Formula & Case & Functional & Remark & Result \\
\hline
gaseous Ru(C2H4)(CO)2 & name: dicarbonyl(ethylene)ruthenium & ωB97M-V//ωB97X-D3(BJ) & - & relative electronic energy of the triplet (singlet = 0) 0.38 eV \\
amorphous oxide of In and Zn in the atomic ratio 2:1 & O atom (bonded to 3 In and 1 Zn; 3.28 Å from the defect) at interstitial H (charge +1; as a hydroxyl; nearest metals Zn at 2.4 Å, In at 2.7 Å, In at 2.7 Å, Zn at 2.8 Å and In at 2.9 Å) & HSE06 on r²SCAN geometries & such values missed their lab check; a learned potential made the glass; includes a lasting rearrangement of the glass & C_Q(¹⁷O) 2.72 MHz \\
amorphous In-Ga-Zn oxide (In:Ga:Zn = 3:2:1) & Zn atom (neighbours O at 1.87, 1.91 and 2.06 Å; nearest metal Ga at 2.66 Å; 1.68 Å from the defect) at an O vacancy holding one H (charge 0; as H on metal; the missing O was bonded to 1 Ga and 3 Zn; nearest metals Zn at 1.7 Å, Ga at 1.8 Å, Zn at 2.0 Å, In at 3.2 Å and Ga at 3.5 Å) & HSE06 on r²SCAN geometries & a learned potential made the glass; this form is never the stable one in HSE06 & N_s↑ − N_s↓ in the atom's PAW sphere 0.036 electrons; p contribution to the atom's net spin in its projector augmented-wave (PAW) sphere 0.050 electrons; d spin density integrated over the atom's PAW sphere 0.018 electrons \\
HfO₂ in the polar orthorhombic phase (space group Pca2_1, No. 29) with uncompensated V_O on 1.56% of O sites & (111)-oriented layer strained -2% along both in-plane axes, Hf₃₂O₆₃ cell & HSE06 on r²SCAN+rVV10 geometries & not checked against measurements & calculated electronic band gap (counting any defect levels) 2.85 eV \\
reaction Ru(cymene)(chd)* → Ru(cyclo[CH2CHCHCHCHCH])(cymene)* + H* on Ru(0001) & chd: 1,3-cyclohexadiene, cymene: p-cymene & RPBE//rev-vdW-DF2 & this method puts whole depositions too far uphill & energy of reaction with all species adsorbed separately -1.21 eV \\
gaseous MoMe5 & name: pentamethylmolybdenum & ωB97M-V//ωB97X-D3(BJ) & - & proportion of Mo 4d character in the vertically ionised molecular orbital 88 %; proportion of H 1s character in the vertically ionised molecular orbital 8 %; root-mean-square radius of the orbital emptied on vertical ionisation 1.4 Å \\
reaction Rh(acac)(CO)2* → Rh(acac)(CO)* + CO* on Rh(111) precovered with 10.2 Si per nm² & 1.57 nm² cell, acac: acetylacetonate & RPBE//rev-vdW-DF2 & it binds differently on the clean surface & transition-state destabilisation relative to the clean surface, both energies referenced to the gas (positive = less stable) -0.32 eV \\
amorphous Si₃₆O₇₅H₆ cell representing SiO₂ with one OH per six silicon atoms & reaction Si-OH + HF → Si-F + H2O of one molecule with one Si-OH bond, local geometry of one 1.62 Å bond selected for an energetically low transition state: target Si linked to 4 O, outgoing O to 1 H and 1 Si at 122° relative to the reacting bond & PBE0-D3(BJ) on r²SCAN+rVV10 geometries & the same calculation in r2SCAN+rVV10 missed its lab check on reaction energies; the glass is a bond-switching model; counted from a lower form of the glass & net reaction energy (zero at infinitely separated molecule and glass, byproduct evolved as free gas, exothermic negative) -0.24 eV \\